Computed values

Bi monomer at a close-packed step on Ta(110) by DFT-PBEsol (remark: the same calculation in r2SCAN+rVV10 missed its lab check on barriers) → hopping barrier on the upper terrace 0.311 eV, hopping barrier along the step's foot 0.500 eV, barrier for descending the step by a hop, from its upper edge 0.889 eV, Ehrlich-Schwoebel barrier by a hop (descent saddle less terrace saddle) 0.651 eV, barrier for descending the step by exchange, from its upper edge 0.973 eV, Ehrlich-Schwoebel barrier by exchange (descent saddle less terrace saddle) 0.734 eV
Sb monomer at a close-packed step on Rh(100) by RPBE (remark: the same calculation in r2SCAN+rVV10 missed its lab check on barriers) → hopping barrier on the upper terrace 0.939 eV, hopping barrier along the step's foot 0.555 eV, barrier for descending the step by a hop, from its upper edge 1.208 eV, Ehrlich-Schwoebel barrier by a hop (descent saddle less terrace saddle) 0.333 eV, barrier for descending the step by exchange, from its upper edge 1.305 eV, Ehrlich-Schwoebel barrier by exchange (descent saddle less terrace saddle) 0.430 eV